DFT results

Ru substituting for Al at the coincidence interface of NiAl(110) with O-terminated α-quartz SiO2(0001), most stable site, one solute atom per 1.74 nm², matched at 15:8 surface cells, rotated by 30°, SiO2 strained by 2.9% and 0.8%; DFT-r2SCAN (remark: an idealized interface, with no sites tried inside the SiO2; the partner has distorted); shortest Ru–Ni interatomic distance involving the solute 2.38 angstrom; shortest Ru–Al interatomic distance involving the solute 2.61 angstrom; Bader charge of the ruthenium solute -0.94 e; Hirshfeld-partitioned magnetic moment of solute Ru 0.00 μB; ruthenium solute atomic volume from Voronoi analysis 12.0 Å^3